When the complex formed by boron at the silicon position and boron at the silicon position in sinoite (disilicon dinitride oxide) (charge -1, spin 1/2, about C1 symmetry, nucleus: Si with 1 O at 1.62 Å and 3 N at 1.71 to 1.79 Å, 1.79 Å from the atom with the most spin) is calculated with r2SCAN on HSE06 geometries (remark: the isotropic part lacks core polarization), the isotropic ²⁹Si hyperfine coupling a is 33.4 MHz and the axial ²⁹Si hyperfine coupling b (A∥ = a + 2b) is -0.51 MHz. When an O atom (neighbours Ga at 1.85 Å (which has 4 O), Ga at 1.87 Å (4 O), Zn at 2.00 Å (3 O), Zn at 2.43 Å (4 O); 3.48 Å from the defect) at an O vacancy (charge 0; the missing O was bonded to 2 Ga and 1 Zn; nearest metals Ga at 1.4 Å, Zn at 1.8 Å, Ga at 2.1 Å, Ga at 3.3 Å and Zn at 3.3 Å) in amorphous gallium zinc oxide with an atomic Ga:Zn ratio of 1:1 (1 eV broadening, energy scale calibrated to ZnO's measured peak) is calculated with LAK with a full core hole on r2SCAN geometries (remark: such values missed their lab check; a learned potential made the glass), the onset of the O K-edge absorption (where the cross-section reaches 0.25 Mb) is 532.60 eV, the centroid of the O K-edge absorption (over 528 to 548 eV) is 538.76 eV and the peak energy of the O K-edge absorption (the only peak) is 536.1 eV. When a C atom (in C3H9Si; bonded to 3 H and Si; C-Si 1.88 Å) of the adsorbed product of the step SiMe3(NMe2) → SiMe3* + NMe2* on pristine bixbyite-type In2O3(111) (coverage 0.56 per nm²) is calculated with HSE06 ΔSCF on r2SCAN+rVV10 geometries (remark: not checked against measurements; the product may have lower forms), the core-level C 1s binding-energy shift (relative to C bonded to 3 H and Si in gaseous SiMe3(NMe2)) is -0.10 eV. We ran ωB97X-D3(BJ) on gaseous SbH2(NEt2) (name: (diethylamido)dihydridoantimony) and found that its shortest Sb-H distance (center to ligand) is 1.704 Å, its longest Sb-H distance (center to ligand) is 1.718 Å, its Sb-N distance is 2.022 Å, its H-Sb-H angle is 91 degrees, its smallest H-Sb-N angle is 97 degrees and its largest H-Sb-N angle is 98 degrees.